Calculated properties

Compound  Case  Theory  Remark  Result
reaction ring-C6* → chain-C6* on Si-terminated C54-TiSi2(111)  chain-C6: a chain of bare carbon atoms, ring-C6: a ring of bare carbon atoms  harmonic transition-state theory on RPBE//rev-vdW-DF2  the surface itself rearranges  log10 of the forward rate constant in s⁻¹ (200 °C) 2.6; log10 of the forward rate constant in s⁻¹ (300 °C) 4.5; log10 of the forward rate constant in s⁻¹ (400 °C) 5.9; log10 of the backward rate constant in s⁻¹ (300 °C) -4.0
elementary step CHCHC(O)CHCC* + O* → CCHC(O)CHCC* + OH* on Rh(211)  -  harmonic transition-state theory on rev-vdW-DF2  this method missed its lab check on barriers  log10 of the forward rate constant in s⁻¹ (200 °C, per site at unit coverages) 0.8; log10 of the forward rate constant in s⁻¹ (300 °C, per site at unit coverages) 2.9; log10 of the forward rate constant in s⁻¹ (400 °C, per site at unit coverages) 4.4; log10 of the backward rate constant in s⁻¹ (300 °C, per site at unit coverages) -0.5
the reaction Si3H8* → SiH3SiH2* + SiH3* on Si-terminated TaSi2(10-12)  -  harmonic transition-state theory on optB88-vdW//rev-vdW-DF2  the same calculation in rev-vdW-DF2 missed its lab check on barriers; the barrier may be too low, as DFT didn't follow the whole path; it probably has a faster way to split; an earlier saddle may be higher  log10 of the forward rate constant in s⁻¹ (200 °C) 10.8; log10 of the forward rate constant in s⁻¹ (300 °C) 11.0; log10 of the forward rate constant in s⁻¹ (400 °C) 11.1; log10 of the backward rate constant in s⁻¹ (300 °C, per site at unit coverages) 3.0; log10 of the reaction probability per collision from the gas (300 °C) 0.0
the reaction Ru(Me-amd)2* + H* → Ru(Me-amd)* + HMe-amd* on Ru(10-11)  HMe-amd: N,N'-dimethylacetamidine, Me-amd: N,N'-dimethylacetamidinate  harmonic transition-state theory on RPBE//rev-vdW-DF2  the saddle is only one stage's, and another may be higher; DFT didn't follow the whole path  log10 of the forward rate constant in s⁻¹ (200 °C, per site at unit coverages) -9.3; log10 of the forward rate constant in s⁻¹ (300 °C, per site at unit coverages) -5.1; log10 of the forward rate constant in s⁻¹ (400 °C, per site at unit coverages) -2.2; log10 of the backward rate constant in s⁻¹ (300 °C, per site at unit coverages) -2.7